{"formula": "ZnTe", "sg": "F-43m", "case": "S substituting for Te, 3.7% S", "xc": "hybrid DFT (HSE06)", "calculated largest eigenvalue gap in the neighborhood of the Fermi level [eV]": 2.021, "calculated HOMO-LUMO energy gap ΔE_HL [eV]": 2.021, "experiment": "undoped ZnTe (F-43m): band gap 2.26 eV (298 K)"}
{"formula": "ordered GaP0.25As0.5Sb0.25", "sg": "Pm", "case": "Si-on-As substitution (site 1 of 2), 1 out of 8", "xc": "DFT (r2SCAN)", "remark": "doubtful", "ΔE_sub [eV]": 1.28}
{"formula": "rubidium silver bismuth chloride", "sg": "I4/m", "xc": "r2SCAN+D3(BJ)-ATM", "m_e* [m₀]": 0.53}
{"formula": "Mo4V(1 0 0)", "sg": "C2/m", "case": "d_slab = 12.6 Å", "xc": "DFT (r2SCAN)", "mean nearest-neighbour (NN) spacing [Å]": 2.566, "film thickness measured between the outermost atomic centers [Å]": 11.01, "closest atom–atom distance [Å]": 2.434}
{"formula": "tin arsenide(1 0 0)", "sg": "I4mm", "case": "d_slab = 9.9 Å", "xc": "hybrid DFT (HSE06)", "density of states within about 0.2 eV of the Fermi energy [states/eV per atom]": 0.380}
{"formula": "Co6TaTi5(0 1 0)", "sg": "Cmmm", "case": "d_slab = 12.5 Å", "xc": "DFT (r2SCAN)", "remark": "doubtful", "density of states within about 0.2 eV of the Fermi energy [states/eV per atom]": 0.668, "spin polarization P close to the Fermi level [%]": 45.50, "largest single-site spin moment (m_max) [μB]": 1.424}
{"formula": "cubic RbCdF3", "sg": "Pm-3m", "case": "Ga substituting for Cd, 1 in 7", "xc": "PET-OMat-S (machine-learned potential)", "ΔE_sub [eV]": -0.63}
{"formula": "Mg2AgInSe4", "sg": "Cm", "case": "(010) surface, 8.5 Å film", "xc": "r2SCAN+rVV10", "surface formation energy [J/m^2]": 0.50}
{"formula": "InAu3Sb2(1 1 0)", "sg": "I4/mmm", "case": "d_slab = 8.4 Å", "xc": "DFT (LDA)", "remark": "doubtful", "density of states within about 0.2 eV of the Fermi energy [states/eV per atom]": 0.415}
{"formula": "Zn3CdMg2S6", "sg": "P31m", "xc": "MACE-MPA-0 (machine-learned potential)", "incompressibility [GPa]": 61}
{"formula": "NaSrVF6", "sg": "P312", "xc": "PBE0", "calculated HOMO-LUMO energy gap ΔE_HL [eV]": 4.535, "largest single-site spin moment (m_max) [μB]": 1.661}
{"formula": "Sn2HfSiO8", "sg": "I-4m2", "xc": "RS-DDH", "calculated largest eigenvalue gap in the neighborhood of the Fermi level [eV]": 4.914, "calculated HOMO-LUMO energy gap ΔE_HL [eV]": 4.914}
{"formula": "ordered Ga0.75Al0.25P0.5Sb0.5", "sg": "Cmm2", "case": "neutral vacancy on the Al sublattice, pure-element reservoirs, 32-atom supercell", "xc": "hybrid DFT (HSE06)", "remark": "doubtful: it includes the strain energy of another functional's geometry", "energy of formation [eV]": 3.28}
{"formula": "4H-SnS2", "sg": "P63mc", "case": "I substituting for S (site 2 of 2), 1 in 16", "xc": "PET-MAD-S 1.6+D3(BJ) (machine-learned potential)", "ΔE_sub [eV]": 0.24}
{"formula": "RhNaK2H6", "sg": "P-3m1", "case": "neutral vacancy on the K sublattice, 30 atoms per supercell", "xc": "DFT (r2SCAN)", "mean radial shift ⟨Δr⟩ of the defect's first neighbours (negative if inward) [Å]": 0.159, "largest displacement magnitude among host-lattice atoms [Å]": 0.308}
{"formula": "gahnite (zinc aluminate)", "case": "Rh-on-Zn substitution, 1 out of 8", "xc": "DFT-PBEsol", "calculated largest eigenvalue gap in the neighborhood of the Fermi level [eV]": 1.376, "calculated HOMO-LUMO energy gap ΔE_HL [eV]": 1.376}
{"formula": "GaZnCa6", "sg": "I4/mmm", "case": "neutral vacancy on the Zn sublattice, 32 atoms per supercell", "xc": "optB88-vdW", "density of states within about 0.4 eV of the Fermi energy [states/eV per atom]": 0.909}
{"formula": "Mg4IrPtAl2", "sg": "P-6m2", "case": "(11-20) surface, 6.5 Å film", "xc": "DFT-PBEsol", "surface formation energy [J/m^2]": 1.38}
{"formula": "AgYSTe", "sg": "C2/m", "xc": "hybrid DFT (HSE06)", "average volume per atom [Å³/atom]": 25.7}
{"formula": "RhTeBr", "sg": "P3m1", "case": "sheet, 3 ML", "xc": "HSE06+D3(BJ)", "calculated E_g [eV]": 0.86}
{"formula": "ScCr6Ge6", "sg": "P6/mmm", "case": "(10-11) surface, 3.8 Å film", "xc": "DFT (LDA)", "remark": "doubtful: the cells may be in different spin or electronic states, so their differences needn't come from the stated change", "vacuum work function [eV]": 4.84}
{"formula": "ordered Sc0.5Ga0.5N(0 1 0)", "sg": "C2/m", "case": "d_slab = 7.7 Å", "xc": "DFT-PBEsol", "remark": "doubtful: the cell's symmetry or starting geometry may have kept it from a lower structure", "CBM depth below vacuum [eV]": 3.77}
{"formula": "GaInNAs(11-20)", "sg": "R3m", "case": "d_slab = 3.7 Å", "xc": "DFT (r2SCAN)", "calculated E_g [eV]": 1.75}
{"formula": "NiCo5S8", "sg": "I-4m2", "case": "neutral Ni on the S site (next to 3 Co and 1 Ni), pure-element reservoirs, 28-atom supercell", "xc": "r2SCAN+rVV10", "energy of formation [eV]": 3.73}
{"formula": "ordered RuGe0.5Si0.5", "sg": "P2_1", "xc": "PET-MAD-S 1.6 (machine-learned potential)", "incompressibility [GPa]": 156}
{"formula": "AlB2-type chromium diboride(10-11)", "case": "d_slab = 7.7 Å", "xc": "DFT-PBEsol", "vacuum work function [eV]": 5.13, "experiment": "CrB2 (P6/mmm): work function 3.2 eV (298 K)"}
{"formula": "Bi2Ba2O2Te3(0 1 0)", "sg": "C2/m", "case": "d_slab = 6.5 Å", "xc": "DFT (r2SCAN)", "surface formation energy [J/m^2]": 0.64}
{"formula": "WNb2HfN4", "sg": "P-6m2", "xc": "DFT (r2SCAN)", "average volume per atom [Å³/atom]": 10.7}
{"formula": "RhKSe2", "sg": "R3m", "xc": "r2SCAN+D3(BJ)", "calculated E_g [eV]": 1.06}
{"formula": "MnP-type palladium monosilicide", "sg": "Pnma", "case": "Ge-on-Pd substitution, 1 out of 16", "xc": "BEEF-vdW", "remark": "doubtful: it includes the strain energy of another functional's geometry", "ΔE_sub [eV]": 2.88}
{"formula": "Au2CuSn3", "sg": "P6322", "case": "(11-20) surface, 7.4 Å film", "xc": "r2SCAN+D3(BJ)", "vacuum work function [eV]": 4.36}
{"formula": "NaTl2AlF6", "sg": "Fm-3m", "case": "(110) surface, 11.7 Å film", "xc": "hybrid DFT (HSE06)", "calculated E_g [eV]": 5.17}